First-principles data

Within r2SCAN on r2SCAN+rVV10 geometries, 180° domain wall on (010) in ferroelectric orthorhombic Pca2_1 Hf₀.₅Zr₀.₅O₂ with N substituted for O at the wall (with the tetragonal pattern kept and the polar layers in register, cations ordered in planes that alternate along c, at -2% biaxial strain across the polar axis, charge -1, defect at (0.25, 0.75, 0.25) of the non-polar parent's cell, 3-fold O site, one defect per 53 Å² of wall) (remark: not checked against measurements; uncorrected for its images' field, which can attract the wall) is found to have an absolute energy difference between the two domains of 0.066 eV.